Computed values

Calculations on a (100) film of CeCu2Si2 (about 8 Å thick) with HSE06 yield an E_vac − EF of 3.91 eV. With HSE06, we obtain for orthorhombic V5Ge (100) (space group Cmmm, #65) (film thickness 4.1 Å) an E_vac − EF of 4.56 eV. Calculations on a (010)-oriented slab of Zr3Pt3ZnAl2 (film thickness ca. 12 Å, Miller–Bravais indices {10-10} in the hexagonal parent, Pd substitution at the outermost Pt positions) with PBEsol yield an E_vac − EF of 3.93 eV. With r2SCAN, we obtain for orthorhombic CaMgIn (001) (space group Pnma, #62) (film thickness 8.7 Å) an E_vac − EF of 3.15 eV. Calculations on hexagonal RuCoNi2 (11-20) (space group P-6m2, #187) (film thickness 3.8 Å) with PBEsol yield an E_vac − EF of 4.61 eV. With HSE06, we obtain for orthorhombic MgLa2 (001) (space group Cmcm, #63) (film thickness 14.3 Å) (remark: doubtful: the cells may differ in a second way, such as a distortion that only some of them made, so their differences needn't come from the stated change) an E_vac − EF of 3.06 eV. With HSE06, we obtain for trigonal Ti3TaSn2 (10-10) (space group P-3m1, #164) (film thickness 4.0 Å) an E_vac − EF of 4.50 eV. Calculations on tetragonal Ru2Co3Al5 (110) (space group P4/mmm, #123) (film thickness 8.2 Å) with r2SCAN yield an E_vac − EF of 4.76 eV. Calculations on orthorhombic Sr2PtZn (010) (space group Amm2, #38) (film thickness 6.7 Å) with PBEsol yield an E_vac − EF of 3.16 eV. Calculations on tetragonal HfRu2Si2 (100) (space group I4/mmm, #139) (film thickness 8.1 Å) with PBEsol yield an E_vac − EF of 4.82 eV. With r2SCAN, we obtain for orthorhombic V5Ir (010) (space group Cmmm, #65) (film thickness 12.5 Å) an E_vac − EF of 4.78 eV. With PBEsol, we obtain for monoclinic ZrVS4 (010) (space group Pc, #7) (film thickness 12.0 Å) an E_vac − EF of 5.19 eV. With PBEsol, we obtain for the (001) surface of Tl2RuCl2Br4 (space group C2/m) (11.6 Å film) an E_vac − EF of 5.66 eV. With HSE06, we obtain for hexagonal Mg3Y3CuSi2 (10-10) (space group P-62m, #189) (film thickness 18.5 Å) an E_vac − EF of 2.98 eV. With r2SCAN, we obtain for a (110)-oriented slab of ZrRhCuIn (slab thickness of about 9 Å) an E_vac − EF of 4.00 eV. Calculations on rhombohedral Ti4Mo3 (10-11) (space group R-3m, #166) (film thickness 11.3 Å) with WC yield an E_vac − EF of 2.66 eV.